## gas-phase reaction Hf(CH3O)3Cp + cyclo[OSiH2OSiH2OSiH2] → Hf(OSiH2OSiH2OSiH2(cyclo[CHCHCHCHCH]))(CH3O)3, second reactant: a molecular model of a siloxane ring of three Si; surface modeled: silica
ωB97X-D3(BJ) results
remark: the new group bends back onto the metal, which a surface may not allow
q_Hirshfeld(Hf) in the product: 0.83 e
partial charge on the reaction-site silicon of the product (Hirshfeld): 0.39 e